| Formula | Space group | System | Theory | Remark | Surface energy [J/m²] |
|---|---|---|---|---|---|
| AlSb | F-43m | (110) surface, 17.5 Å film | RPBE | doubtful: it includes the strain energy of another functional's geometry | 0.48 |